dissociative electron capture by gaseous CH₂ClCH₂Cl to give CH₂ClCHCl + H⁻ (parent molecule: 1,2-dichloroethane) was studied in r2SCAN-D4//ωB97X-D3(BJ) (remark: not checked against measurements), where its thermochemical threshold energy at 0 K equals 3.18 eV.
The adsorbed product of the step O-Mo(NtBu)2(NMe2)* + NH3 → O-Mo(NtBu)2(NH2)* + HNMe2 (earlier: Mo(NtBu)2(NMe2)2 binds at O-H and loses NMe2 as HNMe2) on α-cristobalite SiO₂(101) slab with single (Q3) silanols at a coverage of 4.9 nm⁻² (areal coverage of 0.61 per square nanometer) was studied in r2SCAN on r2SCAN+rVV10 geometries (remark: the product may have lower forms), where its shift of the vacuum level by the adsorbate (relative to the adsorbate-free surface) equals -0.81 eV.
Within DD-PBE0 on HSE06 geometries, Li on Zn's site next to Si on Ga's site in InGaZnO4 in P2/m (Ga and Zn ordered in rows, charge +1, spin 1/2, about C1 symmetry, nucleus: Si with 4 O at 1.64 to 1.68 Å, part of the defect, 5.08 Å from the atom with the most spin) is found to have a net spin on the atom (in its Voronoi cell) of 0.000 electrons.
Within LAK on r2SCAN geometries, a Zn atom (neighbours O at 1.87, 1.94 and 1.95 Å; nearest metal Ga at 2.74 Å; 2.77 Å from the defect) at interstitial H (charge 0; as a hydroxyl; nearest metals Ga at 2.4 Å, Zn at 2.5 Å, Ga at 2.6 Å, Zn at 2.7 Å and Zn at 2.8 Å) in Ga-Zn-O in the amorphous phase (Ga:Zn at. ratio 1:2) (remark: not checked against measurements; a learned potential made the glass; the isotropic part lacks core polarization; this form is never the stable one in HSE06) is found to have an isotropic ⁶⁷Zn hyperfine coupling of 63.6 MHz, a principal ⁶⁷Zn hyperfine value (smallest in size) of 53.8 MHz, a principal ⁶⁷Zn hyperfine value (middle in size) of 58.9 MHz and a principal ⁶⁷Zn hyperfine value (largest in size) of 78.2 MHz.
Within r2SCAN + spin-orbit coupling + Boltzmann transport with a constant mean free path, tetragonal scandium rhodium gallium boride (Sc₂Rh₅GaB₂) in #127 (at the r2SCAN equilibrium geometry) (remark: the same calculation in r2SCAN missed its lab check; so anisotropic that a polycrystal's value can lie far from the mean) is found to have an apparent carrier density from the size of the mean Hall coefficient at 295 K of 0.474 ×10²² cm⁻³ and a Hall mobility at 295 K per nm of mean free path of 4.48 cm²/(V s).
Within scalar-relativistic PBE0, a free pair of neutral selenium and osmium atoms (ΔE = E_pair − ΣE_atom, lowest electronic state identified) (remark: not checked against measurements; lacks spin-orbit coupling, which matters here) is found to have an interaction energy (1.1 Å apart) of 126.4 eV, an interaction energy (1.2 Å apart) of 77.98 eV, an interaction energy (1.3 Å apart) of 47.41 eV, an interaction energy (1.4 Å apart) of 28.01 eV, an interaction energy (1.5 Å apart) of 15.65 eV and an interaction energy (1.6 Å apart) of 7.823 eV.
Within PBEsol on HSE06 geometries, interstitial C (charge 0; 1.0 Å into the amorphous SiO2 from the interface at the Si face (0001) of 4H-SiC; nearest its centre are C at 0.0 Å, H at 1.1 Å and O at 1.5 Å) in a stack of SiO₂ on 4H-SiC(0001) and (000-1) (remark: atoms' shifts narrowly missed their lab check; one small model of the interface; a bond of the stack has broken) is found to have an initial-state Si 2p binding-energy shift caused by the defect (one atom 3.4 Å from the defect's centre) of 0.05 eV, an initial-state O 1s binding-energy shift caused by the defect (one atom 3.5 Å from the defect's centre) of 0.11 eV and an initial-state C 1s binding-energy shift caused by the defect (one atom 3.5 Å from the defect's centre) of 0.49 eV.
the aqueous cleavage of the Si-H bond of SiH(SiH3)2-H (a cluster model of silicon) by HO2⁻ (keeping its O-O bond) (with 3 extra explicit water molecules and 1 M etchant, via an associative route) was studied in ωB97M-V/SMD//B3LYP-D4 (remark: this method missed its lab check), where its electronic energy of the reactant complex relative to the separated reactants equals -29.4 kJ/mol, its electronic energy of the first transition state relative to the separated reactants (Si-O forms) equals -28.6 kJ/mol, its electronic energy of the intermediate relative to the separated reactants (adduct) equals -35.0 kJ/mol, its electronic energy of the second transition state relative to the separated reactants (Si-H breaks and H transfer) equals 28.7 kJ/mol and its electronic energy of the product complex relative to the separated reactants equals -55.7 kJ/mol.
Within B2GP-PLYP-D3(BJ)//ωB97X-D3(BJ), the gas-phase ion-pair formation e⁻ + GeH2(tBu) → GeH(tBu)⁺ + H⁻ + e⁻ (remark: not checked against measurements) is found to have a thermochemical threshold energy at 0 K of 9.60 eV.
thermal ALD of WSi2 on Si-terminated tetragonal WSi2(112) from WF6, then Si2H6 (doses: 10 Pa for 2 s then 100 Pa for 10 s, with 5 s purges) was studied in a mean-field microkinetic model on rev-vdW-DF2 (worse than guessing on published processes) (remark: this model missed its lab check; some by-products' volatility is assumed; saturation is unsure, as dense layers rebuild the surface; no growth of WSi2; that may be false, as this functional puts deposition too far uphill), where its net Si growth per cycle (100 °C) equals 0.00 atoms/nm² and its net W growth per cycle (100 °C) equals 0.00 atoms/nm².
A surface Cu atom (bonded to H and 9 Cu, and to Si of the adsorbate; 0.1 Å above the adsorbate-free surface's top heavy atom; one of 2 alike) beside reacted Si2H6 (split into 2 × SiH3 (on Cu)) on bare Cu(111) (coverage 1.14 per nm²) was studied in RPBE ΔSCF on r2SCAN+rVV10 geometries (remark: its lab check passed, but had no case like this; other products may be lower), where its core-level Cu 2p3/2 binding energy (from the Fermi level, calibrated to one measured line) equals 933.01 eV and its core-level Cu 2p3/2 binding-energy shift (relative to the substrate's own line) equals 0.20 eV.
Within B2GP-PLYP-D3(BJ)//ωB97X-D3(BJ), the gas-phase dissociative electron attachment e⁻ + MeCpH → C5H5⁻ (SMILES [C]1=CC=CC1) + CH3 (parent molecule: 1-methylcyclopentadiene) (remark: not checked against measurements) is found to have a thermochemical threshold energy at 0 K of 3.36 eV.
HfCl4 adsorbed on a full inhibitor layer of 1-hexyne (bound by BuCCH → C6H9* + ½ H2; 6.3 per nm²), less one molecule per cell, on bare Ru(0001) (1.57 nm² cell, gas at 10 Pa) was studied in transition-state theory on rev-vdW-DF2//r2SCAN+rVV10 (remark: not checked against measurements; with estimated vibrations), where its log10 of the equilibrium fractional coverage by the intact molecule, ignoring reactions (250 °C) equals -10.4.
Within a collision-limit estimate on ωB97M(2)//PBE0-D3(BJ), the gas-phase reaction Ga(NMe2)2 → Ga(NMe2) + NMe2 (remark: not checked against measurements) is found to have a log10 of an upper bound on the high-pressure rate constant in s⁻¹ (200 °C) of 6.9, a log10 of an upper bound on the high-pressure rate constant in s⁻¹ (300 °C) of 8.9 and a log10 of an upper bound on the high-pressure rate constant in s⁻¹ (400 °C) of 10.4.
Within r2SCAN, an O atom (bonded to 2 In, 1 Ga and 1 Zn; 3.84 Å from the defect) at an O vacancy (charge +2; the missing O was bonded to 1 In, 1 Ga and 1 Zn; nearest metals Zn at 2.4 Å, In at 2.5 Å, Ga at 2.8 Å, Zn at 3.1 Å and Zn at 3.3 Å) in a-InGaZnO (In:Ga:Zn = 1:3:2) (remark: such values missed their lab check; a learned potential made the glass) is found to have a quadrupole coupling C_Q of ¹⁷O of 2.59 MHz and a field-gradient asymmetry η of 0.89.
Within transition-state theory on r2SCAN+rVV10, MoCl5 adsorbed on a full inhibitor layer of trimethoxy(propyl)silane (bound by Si(nPr)(OMe)3 + H* → SiC5H13O2* + CH4O; 1.8 per nm²) on TiN(111), with a full layer of O in the places of the next N, and H on one O in three (1.62 nm² cell, gas at 10 Pa) (remark: not checked against measurements; each molecule is taken to wait as the bound ion; the adsorbed precursor is ionized, so this holds only at about one per cell; with estimated vibrations) is found to have a log10 of the equilibrium fractional coverage by the intact molecule, ignoring reactions (400 °C) of 0.0.